Calculations on the initial uptake of RuO4 after the inhibitor trichloro(propyl)silane (100 Pa; a layer with a one-molecule gap in each cell wherever it stays) on adsorbate-free TiN(100) versus a-Si₃N₄ with coverages of 4.3 NH₂ nm⁻² and 4.3 NH nm⁻² (precursor gas at 10 Pa) with transition-state theory on rev-vdW-DF2//r²SCAN+rVV10 (no better than guessing on published processes) (remark: this method missed its lab check on sticking probabilities; first steps on ideal surfaces, not a film's selectivity; one patch of a glass that a learned potential made; the slab has a lower form; this approach missed its lab check on selectivity; uptake on Si3N4 is rough; uptake on TiN(100) may be too high) yield a log10 of the uptake rate on TiN(100) over that on Si3N4 (150 °C) of 12.4 and a log10 of the uptake rate on TiN(100) over that on Si3N4 (250 °C) of 11.2.

Calculations on gaseous WHF (name: fluorohydridotungsten) with ωB97X-D3(BJ) yield a harmonic wavenumber (mode 1 of 3 in ascending order) of 492 cm-1, a harmonic wavenumber (mode 2 of 3 in ascending order) of 657 cm-1 and a harmonic wavenumber (mode 3 of 3 in ascending order) of 1953 cm-1.

Calculations on the etch step (*O)3SiF + CF2(g) → (*O)2SiF-CF2-*O (CF2 inserting into the Si-O back bond) on noncrystalline SiO₂ surface with 4.1 OH per 100 Å² (at a site with one Si that starts bonded to F at 1.56, O at 1.61, O at 1.62 and O at 1.63 Å, whose 1.61 Å bond breaks, 1.45 nm² cell) with transition-state theory on r²SCAN+rVV10 (remark: this method missed its lab check on barriers; one patch of a glass that a learned potential made; one site of one small amorphous model; the surface is metastable, as it has a lower form) yield a log10 of the rate of crossing the barrier in s⁻¹ (from the gas at 1 Torr, per free site, 25 °C) of -2.1, a log10 of the rate of crossing the barrier in s⁻¹ (from the gas at 1 Torr, per free site, 250 °C) of -1.0, a log10 of the rate of crossing the barrier in s⁻¹ (from the gas at 1 Torr, per free site, 600 °C) of -0.2, a log10 of the rate constant of crossing the barrier in s⁻¹ (from the adsorbed state, 25 °C) of 1.3, a log10 of the rate constant of crossing the barrier in s⁻¹ (from the adsorbed state, 250 °C) of 5.4 and a log10 of the rate constant of crossing the barrier in s⁻¹ (from the adsorbed state, 600 °C) of 7.5.

Calculations on the etch step (*Si)SiCl3 + Cl2(g) → *SiCl + SiCl4(g) (Cl2 breaking the last Si-Si back bond; once the site has reacted with 2 Cl2; Ge in place of one of the site's Si neighbours) on Si(100)-(2×1) surface with every surface dimer terminated by one Cl per atom (in-plane supercell area: 1.18 nm2) with r²SCAN+rVV10 (remark: includes the strain of a crowded layer) yield a length of the new Si-Cl bond in the product of 2.05 Å.

Calculations on a free-standing (2̄01) nanosheet of β-Ga₂O₃ (C2/m) containing 6 layers of cations (indexed with a = 12.2 Å, b = 3.0 Å, c = 5.8 Å, slab cell relaxed in plane, per-area values normalized to the as-cut area, no adsorbates) with r²SCAN+rVV10 (remark: not checked against measurements; the k-mesh can miss a band edge) yield an ionisation energy (mean of both faces) of 7.98 eV, an electron affinity (mean of both faces) of 5.10 eV and a calculated band gap (counting any surface states) of 2.88 eV.

Calculations on the aqueous cleavage of the Si-N bond of Si(NHSiH3)3-NH2 (a cluster model of silicon nitride) by H3PO4 (3 further explicit waters, etchant at 1 mol/L, associative path) with ωB97M-V/SMD//B3LYP-D4 (remark: this method missed its lab check; ωB97M-V's Si-N barriers are far below those from measured etch rates) yield a gas-phase electronic part of the Gibbs energy barrier at 25 °C of -54.9 kJ/mol, a continuum solvation part of the Gibbs energy barrier at 25 °C of 88.1 kJ/mol, a zero-point part of the Gibbs energy barrier at 25 °C of -7.8 kJ/mol, a thermal enthalpy part of the Gibbs energy barrier at 25 °C of 0.0 kJ/mol and an entropic (-TΔS) part of the Gibbs energy barrier at 25 °C of -1.6 kJ/mol.

Calculations on an intermediate in the gas-phase formation of ZrHF₃ and AlH₂F from ZrF₄ and AlH₃ via ligand exchange (singlet, both breaking and forming bonds present) with PBE0-D3(BJ)//ωB97X-D3(BJ) (remark: not checked against measurements) yield an enthalpy at 298 K relative to the separated reactants of -108.7 kJ/mol.

Calculations on interstitial H in HfSiO4 (space group I41/amd) (net spin 1 μB at charge 0 and 0 μB at charge -1) with HISS (remark: one charge is never the lowest (negative U); one vibration describes it poorly; such barriers missed their lab check, and real ones can be far lower) yield a classical capture barrier from the configuration-coordinate curves (electron capture at charge 0) of 0.14 eV, a Marcus capture barrier (electron capture at charge 0) of 0.22 eV, a classical capture barrier from the configuration-coordinate curves (hole capture at charge -1) of 0.93 eV and a Marcus capture barrier (hole capture at charge -1) of 0.23 eV.

Calculations on gaseous GeH(NH2)3⁺ (doublet, cation of: triaminogermane) with ωB97X-D3(BJ) yield a lowest Hirshfeld spin population on one amido ligand of 0.00 and a highest Hirshfeld spin population on one amido ligand of 0.48.

Calculations on a Zn atom (bonded to 4 O; 3.17 Å from the defect) at an O vacancy holding one H (charge +1; as H on metal; the missing O was bonded to 1 In, 1 Ga and 2 Zn; nearest metals Zn at 1.7 Å, Zn at 1.8 Å, Ga at 2.1 Å, In at 3.0 Å and Zn at 3.2 Å) in a-InGaZnO₄ (cooling rate 3 K/ps) with r²SCAN (remark: not checked against measurements; a learned potential made the glass; includes a lasting rearrangement of the glass; without the cell's charged background, about 0.2 eV higher per unit of positive charge; with the core hole its sign may differ) yield an initial-state Zn 1s binding-energy shift (relative to its element's mean in the defect-free film) of 0.86 eV and an initial-state Zn 1s binding-energy shift (relative to the same atom without the defect) of 0.67 eV.

Calculations on the gallium vacancy paired with nitrogen replacing arsenic in zinc-blende gallium arsenide (space group F4̄3m) (charge -1, spin 1, about Cs symmetry, nucleus: As with 3 Ga at 2.44 to 2.47 Å, 3.61 Å from the atom with the most spin) with DD-PBE0 on HSE06 geometries (remark: the isotropic part lacks core polarization) yield an isotropic ⁷⁵As hyperfine coupling a of 198 MHz and an axial ⁷⁵As hyperfine coupling b (A∥ = a + 2b) of 34.2 MHz.

With harmonic transition-state theory on r²SCAN+rVV10//rev-vdW-DF2, we obtain for the reaction Mo(NH3)(CO)3* → Mo(CO)3* + NH3* on Mo/N-terminated β-Mo2N(001) (remark: the same calculation in rev-vdW-DF2 missed its lab check on barriers) a log10 of the forward rate constant in s⁻¹ (200 °C) of 4.2, a log10 of the forward rate constant in s⁻¹ (300 °C) of 6.0 and a log10 of the forward rate constant in s⁻¹ (400 °C) of 7.2.

Calculations on the sublimation 1/2 Mo2Cl10(s) → MoCl5(g) (molecular crystal, space group P-1, 1 formula unit per primitive cell) with r²SCAN-D4//rev-vdW-DF2 (remark: the same calculation in rev-vdW-DF2 missed its lab check on differences between like compounds; the crystal has an imaginary mode; the crystal's electronic state is unsure) yield a static sublimation energy (no vibrations) of 83.3 kJ/mol and a sublimation enthalpy at 298 K of 78.6 kJ/mol.

With r²SCAN+rVV10//rev-vdW-DF2, we obtain for the dissociation of adsorbed MoO(OH) into adsorbed MoO and OH on the Si-terminated Mo₅Si₃(110) surface (remark: the same calculation in rev-vdW-DF2 missed its lab check; only an estimate, as no saddle converged) an activation barrier from the adsorbed reactant of 0.51 eV.

Calculations on a surface Ru atom (bonded to 6 Al and 4 Ru, and to 2 C of the adsorbate; 0.2 Å above the adsorbate-free surface's top heavy atom; one of 2 alike) beside intact adsorbed CpH on bare RuAl(110) (coverage 1.00 per nm²) with r²SCAN ΔSCF on r²SCAN+rVV10 geometries (remark: its lab check passed, but had no case like this; its calibration, in a metal, may not carry over) yield a core-level Ru 3d5/2 binding energy (from the Fermi level, calibrated to one measured line) of 278.96 eV.

Calculations on the reaction CH3S* + H2 → MeSH + H* at a full inhibitor layer of methanethiol (bound by MeSH → CH3S* + ½ H2; 6.1 per nm²) on clean Cu(111) (1.48 nm² periodic slab model) with RPBE//r²SCAN+rVV10 (remark: r2SCAN+rVV10 missed its lab check on layers' densities and losses; a higher saddle may lie on the way) yield an activation barrier (from the adsorbed state) of 1.20 eV and a transition-state energy (relative to the separated reactants) of 1.25 eV.